{"formula": "Sr2Mn3NiAs4", "sg": "C2/m", "xc": "r²SCAN", "volumetric mass density [g/cm3]": 5.28, "decomposition energy ΔEd (compound minus competing phases) [meV per atom]": 71, "cohesion energy [eV per atom]": 3.75, "electronic DOS g(EF) [per eV per atom]": 0.26}
{"formula": "KLi2Sb", "sg": "Pmmn, orthorhombic", "xc": "HSE06", "magnetic moment [μ_B/atom]": 0.00}